elementary step CH3CH* → CH3C* + H* on the Si-terminated (210) surface of TiSi (cell with b < c < a) by r²SCAN+rVV10//rev-vdW-DF2 (remark: not checked against measurements) → reaction energy (each species adsorbed separately) 0.39 eV
splitting of surface-bound OH into adsorbed hydrogen and oxygen atoms on Co/Si-terminated CoSi(100) by RPBE//rev-vdW-DF2 (remark: not checked against measurements) → reaction energy (each species adsorbed separately) 0.38 eV
AlH3Br* → AlH2Br* + H* on W(110) by r²SCAN+rVV10//rev-vdW-DF2 (remark: this method puts whole depositions too far uphill) → reaction energy (each species adsorbed separately) -0.30 eV
CH3CH2C(O)CHCHCHCHCH* + O* → CH3CH2C(O)CHCHCCHCH* + OH* on Mo(110) by rev-vdW-DF2 (remark: not checked against measurements) → reaction energy (each species adsorbed separately) 0.63 eV
bare Cu(111), reaction C6H9* + H2O → hexyne + OH* at a full inhibitor layer of 3-hexyne (bound by hexyne → C6H9* + ½ H2; 2.7 per nm²), 1.48 nm² cell by optB88-vdW//r²SCAN+rVV10 (remark: r2SCAN+rVV10 missed its lab check on layers' densities and losses) → reaction energy (from the separated reactants to the adsorbed products) -0.84 eV, reaction energy (from the separated reactants to the separated products) 0.51 eV, desorption energy of the gaseous product 1.35 eV
hydroxylated monoclinic ZrO2(-111), with 4.5 bridging OH per nm², reaction O-H* + SiMe2(NMe2)2 → O-SiMe2(NMe2)* + HNMe2 (SiMe2(NMe2)2 = bis(dimethylamino)dimethylsilane), 1.33 nm² cell by ωB97M-V//r²SCAN+rVV10 (remark: not checked against measurements) → reaction energy (from the separated reactants to the adsorbed products) -2.09 eV, reaction energy (from the separated reactants to the separated products) -1.60 eV, desorption energy of the gaseous product 0.48 eV
CH3CH2C(O)CHCHC* + O* → CH3CHC(O)CHCHC* + OH* on Rh(211) by RPBE//rev-vdW-DF2 (remark: not checked against measurements) → reaction energy (each species adsorbed separately) -0.16 eV
OH-covered a-SiO2 with 4.1 OH nm⁻², reaction O-H* + O-ZnMe* → (O)2Zn* + CH4 (later ligand exchange; following O-H* + ZnMe2 → O-ZnMe* + CH4; the grafted Zn is bonded to one O of the surface), 1.45 nm² supercell by RPBE//r²SCAN+rVV10 (remark: not checked against measurements; one patch of a glass that a learned potential made) → reaction energy (to the separated products, at the best site found) -0.01 eV